First-principles data

CoBe4Ga (F-43m), double counting: fixed, bands: pbesol, kelvin: 600 by PBEsol+DMFT at 600 K with a fixed double counting -> magnetic ions' share of the states at the poorer edge of the gap by DMFT, taken as 0 if there is no gap or a wide band sets it 0.00 %